Simulation summary

Formula; Space group; Method; Result; measured
TiV₃O₉; Cc, #9; HSE; "calculated E_g (direct) 1.83 eV; ρ_calc 2.83 g cm⁻³; E_compound − E_competing phases 39 meV per atom"; -
Ba₃Y₂O₅F₂; I4/mmm, #139; HSE; calculated E_g (direct) 5.22 eV; -
ferroelectric LiTaO₃; -; HSE; "calculated E_g (direct) 5.41 eV; calculated E_gap with SO coupling 5.26 eV"; smallest direct gap 4.9 eV (298 K), band gap 4.7 eV
In₂TeS₂; Cc, #9; HSE; calculated E_g (direct) 1.00 eV; -